{"compound": "Ni₂BaGe", "space_group": "No. 62", "method": "DFT (r2SCAN)", "formation energy [eV atom⁻¹]": -0.23}
{"compound": "Hg₂Th", "space_group": "No. 191", "method": "DFT (PBEsol)", "formation energy [eV atom⁻¹]": -0.39}
{"compound": "NaNH₂ (sodium azanide)", "space_group": "No. 12", "method": "r2SCAN+rVV10", "formation energy [eV atom⁻¹]": -0.39, "expt.": "NaNH2 (Fddd): formation enthalpy -118.8 kJ/mol (298 K)"}
{"compound": "Nb₃SeI₇", "space_group": "No. 156", "method": "r2SCAN+D4", "formation energy [eV atom⁻¹]": -0.75}
{"compound": "Bi₂Ba₄O", "space_group": "No. 107", "method": "r2SCAN+rVV10", "formation energy [eV atom⁻¹]": -1.73}
{"compound": "Ba₃SiO", "space_group": "No. 221", "method": "DFT (r2SCAN)", "formation energy [eV atom⁻¹]": -1.36}
{"compound": "Cu₃Na₂KSb₂", "space_group": "No. 166", "method": "DFT (r2SCAN)", "formation energy [eV atom⁻¹]": -0.31}
{"compound": "GeWO₄", "space_group": "No. 59", "method": "r2SCAN+D4", "formation energy [eV atom⁻¹]": -1.89}
{"compound": "Sr3CaPd", "space_group": "Pm-3m", "method": "DFT (r2SCAN)", "formation energy [eV atom⁻¹]": -0.26}
{"compound": "IrSc₃C₄", "space_group": "No. 12", "method": "DFT (r2SCAN)", "formation energy [eV atom⁻¹]": -0.63}
{"compound": "Ti₂CP", "space_group": "No. 194", "method": "DFT (r2SCAN)", "formation energy [eV atom⁻¹]": -1.13}
{"compound": "Sr₂GaTaO₆ (strontium gallium tantalate)", "space_group": "No. 225", "method": "DFT (r2SCAN)", "formation energy [eV atom⁻¹]": -3.05}
{"compound": "BaI₂ (barium diiodide)", "space_group": "No. 129", "method": "hybrid DFT (HSE06)", "formation energy [eV atom⁻¹]": -1.97, "expt.": "BaI2 (Pnma): formation enthalpy -602 kJ/mol (298 K)"}
{"compound": "Nb2CS2", "space_group": "R-3m", "method": "DFT (r2SCAN)", "formation energy [eV atom⁻¹]": -1.03}
{"compound": "Ir₄GeP", "space_group": "No. 123", "method": "DFT (r2SCAN)", "formation energy [eV atom⁻¹]": -0.27}
{"compound": "MgPoF₆", "space_group": "No. 148", "method": "DFT (r2SCAN)", "formation energy [eV atom⁻¹]": -2.88}